DFT results

compound  case  method  remark  result
the reaction cyclo[CCHCHCH(O)CHCH]* → cyclo[CCCHCH(O)CHCH]* + H* on Ru(10-15)  -  harmonic transition-state theory on rev-vdW-DF2  this method missed its lab check on barriers  log10 of the forward rate constant in s⁻¹ (200 °C) 7.1; log10 of the forward rate constant in s⁻¹ (300 °C) 8.2; log10 of the forward rate constant in s⁻¹ (400 °C) 9.0; log10 of the backward rate constant in s⁻¹ (300 °C, per site at unit coverages) 6.1
elementary step cyclo[CCH2CH(O)CHCHCH]* → cyclo[CCHCH(O)CHCHCH]* + H* on the Mo(110) surface  -  harmonic transition-state theory on r2SCAN+rVV10//rev-vdW-DF2  the same calculation in rev-vdW-DF2 missed its lab check on barriers  log10 of the forward rate constant in s⁻¹ (200 °C) 9.2; log10 of the forward rate constant in s⁻¹ (300 °C) 9.9; log10 of the forward rate constant in s⁻¹ (400 °C) 10.4; log10 of the backward rate constant in s⁻¹ (300 °C, per site at unit coverages) 6.2
reaction Zn(C2H5)(acac)* → Zn(acac)* + C2H5* on Ir(111)  acac: acetylacetonate  harmonic transition-state theory on RPBE//rev-vdW-DF2  -  log10 of the forward rate constant in s⁻¹ (200 °C) 13.0; log10 of the forward rate constant in s⁻¹ (300 °C) 13.1; log10 of the forward rate constant in s⁻¹ (400 °C) 13.1; log10 of the backward rate constant in s⁻¹ (300 °C, per site at unit coverages) 10.1; log10 of the reaction probability per collision from the gas (300 °C) -7.4
reaction dmap* → CH3N(CH3)CH2C(CH3)O* + H* on Cu(111)  dmap: 1-dimethylamino-2-propoxide  harmonic transition-state theory on optB88-vdW//rev-vdW-DF2  the same calculation in rev-vdW-DF2 missed its lab check on barriers  log10 of the forward rate constant in s⁻¹ (200 °C) 2.4; log10 of the forward rate constant in s⁻¹ (300 °C) 4.4; log10 of the forward rate constant in s⁻¹ (400 °C) 5.8; log10 of the backward rate constant in s⁻¹ (300 °C, per site at unit coverages) 7.9